First-principles data

HfTi3O8 (P2/m) (-1% biaxial strain in the (100) plane) was studied in DFT-LDA, where its harmonic mean of the directional hole effective masses equals 2.530 m₀, its ΔE vs. the undeformed cell equals 2.219 meV per atom and its mean in-plane normal stress in the tension-positive convention equals -3.134 GPa.
HfZr$_2$TiO$_8$ (#3) was studied in GLLB-SC (remark: doubtful), where its harmonic mean of the directional hole effective masses equals 3.905 m₀.